First-principles data

compound, symmetry, system, theory, remark, result
Nb2V4O9, P-3c1, -, r2SCAN+U with independent particles and r2SCAN+U's gap, -, spread in the absorption edge across light polarizations 0.08 eV; high-frequency dielectric constant ε_∞ in the independent-particle approximation 9.37; absorption coefficient at 589 nm 46.61 per μm; maximum theoretical power conversion efficiency (PCE) of a solar absorber layer 50 nm thick 22.1 %
wurtzite magnesium telluride, "P6₃mc, no. 186", (202̄1) facet, r2SCAN+rVV10, perhaps lowered by a distortion, surface energy per unit area 0.58 J/m²